Computed values

KCo2Se2 [I4/mmm, No. 139] (pressurized to 1.5 GPa) was studied in GGA-PBE, where its magnetic moment equals 0.4 μB per atom.
Cr3MnSe4 [P2/m, No. 10] was studied in r²SCAN (remark: not the ground state), where its density of states within about 0.2 eV of the Fermi level equals 0.479 states/eV per atom, its spin polarisation near the Fermi level equals 30.38 % and its largest spin moment on one atom equals 4.121 μB.
Within GGA-PBE, TaLiS2 [P63/mmc, No. 194] is found to have a density of 5.556 g/cm³, a mean distance to the nearest neighbour of 2.317 Å, a lattice constant a of 3.378 Å, a lattice constant c of 15.25 Å and a mean distance from the Li site to its 2 nearest neighbours of 2.259 Å.
CaNi2GaSi [I4mm, No. 107] was studied in PET-OMat-S (machine-learned potential), where its elastic constant C44 equals 42.56 GPa.